Q: What does SevenNet-0+D3(BJ) (machine-learned potential) give for N_O (site 1 of 8) in MgZnO2 [Cm, no. 8] (substitution level 1/16)?
A: The ΔE_sub is 5.03 eV.

Task: estimate the rigid-ion Morse (force field) result for a (001)-oriented surface of anatase-type SnO2 [I4_1/amd, no. 141] (5.2-Å-thick slab).
Answer: surface energy 1.45 J/m^2

Task: estimate the GGA-PBEsol result for the (001) surface of ZnWO4 [P2/c] (7.5 Å film).
Answer: CBM depth below vacuum 4.70 eV

Q: What does r²SCAN give for Pb_Na in antiperovskite Na3OCl (substitution level 1/24)?
A: The ΔE_sub is 3.05 eV.

Task: estimate the GGA-PBEsol result for neutral V_O in alpha-Ga2O3 [R-3c, no. 167] (40-atom supercell).
Answer: theoretical max. energy gap near EF 2.094 eV and theoretical energy gap between occupied and unoccupied states 2.094 eV
In experiments on undoped Ga2O3 (α, corundum, R-3c), the band gap is 5.1 eV.

Q: What does GGA-PBEsol give for a vanadium dopant on a Nb site in NbMoRu2 [P4/mmm, no. 123] (substitution level 1/8)?
A: The DOS within ~0.4 eV of EF is 1.075 states/eV per atom.

Q: What does PBEsol+D3(BJ) give for AuAlSe2 [Pmn2_1, no. 31] (remark: doubtful: it includes the strain energy of another functional's geometry)?
A: The heat of formation is -0.30 eV per atom.

Task: estimate the r2SCAN+rVV10 result for a sheet of 1T-TiSe2 [P-3m1] (1 layer).
Answer: DOS within ~0.2 eV of EF 0.250 states/eV per atom

Q: What does GGA-PBE give for neutral V_Cl (10-fold site) in KLaCl4 [R-3m, no. 166] (24-atom supercell)?
A: The total spin magnetic moment of the cell is 1 μB and the maximum site-projected spin moment is 0.140 μB.

Task: estimate the r²SCAN result for ZnCdAl4Se8 [C2, no. 5] (remark: doubtful).
Answer: harmonic average of the effective mass of holes over crystal directions 0.582 m_e

Q: What does GGA-PBEsol give for a thin (10-10)-oriented layer of PtCrSb2 (film thickness ~7 Å)?
A: The cell parameter a is 4.127 angstrom, the cell length b is 5.444 angstrom, the mean NN distance is 2.680 angstrom and the separation of the outermost nuclei along the surface normal is 5.772 angstrom.

Task: estimate the LDA result for FeCo2Pt [C2/m, no. 12].
Answer: theoretical band gap Eg 0.00 eV

Q: What does GGA-PBEsol give for a (010)-oriented surface of In2GaAs2Sb [Imm2, no. 44] (19.3-Å-thick slab)?
A: The theoretical minimum direct band gap is 0.326 eV.

Task: estimate the LDA result for Ti2WMoSe4Te3S [Pm, no. 6].
Answer: DOS within ~0.4 eV of EF 0.594 states/eV per atom

Task: estimate the PBE+D3(BJ) result for a two-dimensional (2D) nanosheet of matlockite-type BiOI (3-layer).
Answer: energy of cleavage 0.32 J/m^2

Q: What does PET-OMAD-S (machine-learned potential) give for GaBSb2 [R3m]?
A: The heat of formation is 0.27 eV per atom.